[DFT-r2SCAN] MoGe2 in Pnma, (102) surface: surface energy = 1.6 J/m²
[DFT-HSE06] Ca2PtO4 in Cmmm: theoretical band gap = 3.1 eV
[HSE06+D3] HgGa4As4S in #160: volume = 23 Å³ per atom
[the study of adsorption in HSE06 (starting from r2SCAN's structures)] Bi2GeO5(310) slab in #36: adsorption energy of H by HSE06 = -0.46 eV